{"compound": "Ta5W3N8", "space_group": "C2/m", "method": "PBEsol", "bulk modulus K [GPa]": 375}
{"compound": "WNi₆Sn", "space_group": "P4/mmm", "method": "HISS", "bulk modulus K [GPa]": 221}
{"compound": "HfZrTiSe₆", "space_group": "P312", "method": "rVV10", "bulk modulus K [GPa]": 36}
{"compound": "In₂Al₅As₄Sb₃", "space_group": "R3m", "method": "N12", "bulk modulus K [GPa]": 58}